DFT results

Q: What does r2SCAN+rVV10 give for the band of the O-H stretch of hydrogen-bonded OH bonded to Si (one mode per cell) at the reacting site after the step In-O-H* + HfCl4 → In-O-HfCl3* + HCl (earlier: InMe3 binds at O-H and loses Me as CH4, then H2O replaces the grafted group's Me with OH, releasing CH4 (twice)) on α-cristobalite SiO2(101) with 4.9 single silanols per nm² (1.6 nm² cell) (remark: such values missed their lab check in r2SCAN+rVV10; the product may have lower forms)?
A: The harmonic wavenumber is 3249 cm-1 and the harmonic wavenumber with D in place of H is 2374 cm-1.

Task: estimate the HSE06-D3(BJ) result for the band of the C-H stretch of CH3 bonded to N (the highest in wavenumber of 3 such; 2 modes per cell) at the reacting site after the step SiMe3(NMe2) → SiMe3* + NMe2* on clean MgO(100) (cell area 1.4 nm²) (remark: such values missed their lab check in r2SCAN+rVV10; the product may have lower forms).
Answer: harmonic wavenumber (intensity-weighted mean) 3068 cm-1

Q: What does rev-vdW-DF2 give for the band of the Si-H stretch of SiH bonded to Ge and two Si (one mode per cell) at the reacting site after the step SiH3CH3(g) → SiH2CH3* + H* (at two bonded surface atoms (bare Ge and bare Ge)) on otherwise H-covered Si(110) (1.3 nm² cell) (remark: the product may have lower forms)?
A: The harmonic wavenumber is 2069 cm-1.

Task: estimate the r2SCAN result for Si_Hf-Sr_Hf in HfO2 (Pca21) (charge -2, C1 symmetry, local vibrational mode: the 2nd highest of 3) (remark: its lab check passed, but had no case like this).
Answer: harmonic wavenumber 839 cm-1 and harmonic wavenumber (³⁰Si in place of ²⁸Si at the defect's Si) 831 cm-1

Q: What does rev-vdW-DF2 give for the band of the N-H stretch of NH bonded to Hf and Si (one mode per cell) at the reacting site after the step N-H* + N-Hf(NH2)3* → (N)2Hf(NH2)2* + NH3 (earlier: HfCl4 binds at N-H and loses Cl as HCl, then NH3 replaces the grafted group's Cl with NH2, releasing HCl (three times)) on β-Si3N4(0001) covered with NH2 (6.0 nm⁻²) and NH (6.0 nm⁻²) (cell area 1.5 nm²) (remark: such values missed their lab check in r2SCAN+rVV10; the product may have lower forms)?
A: The harmonic wavenumber is 3344 cm-1.

Task: estimate the PBEsol at r2SCAN's lattice result for K_Sn-H_i in tetragonal SnO (charge 0, C1 but nearly Cs symmetry, local vibrational mode: the highest of 3, mainly a stretch of O-H) (remark: the structure may be metastable in r2SCAN).
Answer: harmonic wavenumber 3224 cm-1

Q: What does rev-vdW-DF2 give for the band of the symmetric Si-O stretch of O bonded to Ga and Si (mixed with the bend of OH bonded to Ga and In; Ga-O stretch of O bonded to Ga and Si; one mode per cell) at the reacting site after the step O-H* + O-SiH3* → (O)2SiH2* + H2 (earlier: SiH3(NiPr2) binds at O-H and loses NiPr2 as HNiPr2) on amorphous InGaZnO4 surface model (OH coverage = 6.9 nm⁻²) (cell area 1.2 nm²) (remark: such values missed their lab check in r2SCAN+rVV10; one small patch, and a learned potential made the glass; the product may have lower forms)?
A: The harmonic wavenumber is 917 cm-1.

Q: What does r2SCAN+rVV10 give for the band of the Mo-O stretch of O bonded to two Al and Mo (mixed with the Al-O stretch of OH bonded to two Al; Al-O stretch of O bonded to two Al and Mo; one mode per cell) at the reacting site after the step O-H* + MoOCl4 → O-MoOCl3* + HCl on (0001)-oriented α-Al2O3 with a hydroxylated surface (15.3 bridging OH sites/nm²) (cell area 1.4 nm²) (remark: such values missed their lab check in r2SCAN+rVV10; the product may have lower forms; less sure, as it couples to atoms that were held)?
A: The harmonic wavenumber is 746 cm-1.

Task: estimate the r2SCAN result for Re_W-H_i in 2H-WSe2 (2H polytype, at the measured lattice, charge +1, C2v symmetry, local vibrational mode: the 2nd highest of 3).
Answer: harmonic wavenumber 1136 cm-1, harmonic wavenumber (72-site cell, one k-point) 1127 cm-1 and harmonic wavenumber (D in place of the defect's H) 807 cm-1

Q: What does r2SCAN give for As_N-Be_Ga in GaN (charge +1, Cs symmetry, local vibrational mode: the 4th highest of 7, in a phonon gap) (remark: its lab check passed, but had no case like this; the structure may be metastable in r2SCAN; the structure changed as it relaxed)?
A: The harmonic wavenumber is 514 cm-1.

Task: estimate the PBEsol result for the band of the antisymmetric deformation of CH3 bonded to N (the lower in wavenumber of 2 such; one mode per cell) at the reacting site after the step SiMe3* → SiMe2* + Me* (earlier: SiMe3(NMe2) dissociates at its bond to NMe2) on bare Ir(111) (1.0 nm² cell) (remark: such values missed their lab check in r2SCAN+rVV10; the product may have lower forms).
Answer: harmonic wavenumber 1296 cm-1

Task: estimate the rev-vdW-DF2 result for the band of the rock of CH3 bonded to C (mixed with the twist of CH2 bonded to C and three Mo; the lower in wavenumber of 2 such; one mode per cell) at the reacting site before the step Et* → CH2=CH2* + H* (earlier: Et is adsorbed alone) on bare Mo(110) surface (cell area 1.1 nm²) (remark: such values missed their lab check in r2SCAN+rVV10).
Answer: harmonic wavenumber 924 cm-1

Task: estimate the PBEsol at r2SCAN's lattice result for Cl_Te-P_Te in CdTe (charge 0, Cs symmetry, local vibrational mode: the highest of 4, mainly a stretch of Cd-P).
Answer: harmonic wavenumber (64-site cell, one k-point) 319 cm-1

Task: estimate the HSE06 at r2SCAN's lattice result for Te_As-H_i in GaAs (charge 0, C3v symmetry, local vibrational mode: the highest of 2, mainly a stretch of Ga-H).
Answer: harmonic wavenumber (64-site cell, one k-point) 1658 cm-1

Task: estimate the r2SCAN result for H_i in α-quartz GeO2 (P3121) (charge +1, C1 symmetry, local vibrational mode: the highest of 3, mainly a stretch of O-H) (remark: rough, as the stretch pulls hard on its neighbours).
Answer: harmonic wavenumber 3266 cm-1, harmonic wavenumber (D in place of the defect's H) 2382 cm-1 and harmonic wavenumber (¹⁸O in place of ¹⁶O at an O 0.99 Å from the defect's H) 3255 cm-1

Task: estimate the PBEsol at r2SCAN's lattice result for Mg_In-P_In in InP (charge -1, C1 symmetry, local vibrational mode: the 2nd highest of 14 found about its light atoms) (remark: further local modes may be missing).
Answer: harmonic wavenumber (64-site cell, one k-point) 384 cm-1